- a-InZnO (In:Zn = 1:1), In atom (with a share of the trapped electrons; neighbours O at 2.11, 2.11 and 2.18 Å; nearest metal Zn at 2.90 Å; 1.37 Å from the defect) at an O vacancy (charge 0; the missing O was bonded to 2 In and 2 Zn; nearest metals In at 1.4 Å, Zn at 1.7 Å, In at 2.6 Å, Zn at 2.7 Å and Zn at 3.0 Å): r2SCAN (remark: a learned potential made the glass; it may ionize in a larger cell) change in atomic-sphere s occupancy Δns (same atom, with the defect minus without) 0.14